Formula  Space group  Functional  Result
FeLiNi2O4  I4/mmm  r2SCAN+rVV10  atomic volume 8.8 A^3/atom
CuInP2Se6  P-31c  r2SCAN+rVV10  crystal density 5.07 g cm⁻³; decomposition energy ΔEd (compound minus competing phases) 10 meV/atom; atomisation energy per atom 3.30 eV atom⁻¹
Cl6CsSb  R-3m  HSE06  calculated band-gap energy 2.66 eV
2H-LiS2Ta  -  r2SCAN  E_f -1.45 eV atom⁻¹